First-principles data

F6Ni2Sr in No. 162 was studied in DFT-HSE06, where its lowest Γ-point phonon frequency excluding acoustic modes (imaginary reported as negative) equals 112.7 1/cm. Within PET-MAD-S 1.6+D3(BJ) (machine-learned potential), AgCu2PSe4 in I-42m is found to have a shear modulus (VRH average) of 19.43 GPa, an isotropic Young's modulus in the Voigt–Reuss–Hill (VRH) scheme of 52.98 GPa, an elastic stiffness c11 of 87.54 GPa, an elastic stiffness c12 of 60.73 GPa, an elastic stiffness c13 of 54.32 GPa and an elastic stiffness c33 of 72.75 GPa. Within DFT (LDA), Bi3Li12Sb in No. 221 is found to have a shear modulus (VRH average) of 28.13 GPa, an isotropic Young's modulus in the Voigt–Reuss–Hill (VRH) scheme of 66.29 GPa, a max. Γ phonon freq. (computed cell) of 395.8 1/cm, an energy of mixing ΔE_mix (reference states: Li3Sb and Li3Bi, both in space group Fm-3m) of 1.349 meV per atom and a Poisson's ratio (Voigt–Reuss–Hill average) of 0.178. ordered Cd0.4Zn0.6Se0.2Te0.8 in No. 160 was studied in DFT-HSE06, where its calculated lowest direct bandgap equals 1.436 eV. Within DFT-HSE06, Ge3TaTi2 in No. 47 (remark: without LO-TO splitting) is found to have a maximum zone-center phonon frequency (no LO-TO splitting) of 286 1/cm. GeS5Sb2Sn in No. 160 was studied in rVV10, where its shear modulus (VRH average) equals 15.03 GPa, its isotropic Young's modulus in the Voigt–Reuss–Hill (VRH) scheme equals 39.73 GPa, its elastic stiffness c11 equals 72.71 GPa, its elastic stiffness c12 equals 35.63 GPa, its elastic stiffness c13 equals 25.05 GPa and its elastic stiffness c33 equals 39.64 GPa. Within DFT-HSE06, AgAuInMg in No. 216 (in the MgIrAgIn lattice) is found to have a DOS within ~0.2 eV of EF of 0.164 states/eV per atom and a mean Fermi speed of 17.05 10⁵ m/s. NiPd2Ta in No. 123 (biaxially strained by -3.6% in the (001) plane, cell otherwise fixed) was studied in DFT-PBEsol, where its lowest Γ-point phonon frequency excluding acoustic modes (imaginary reported as negative) equals 131.5 1/cm.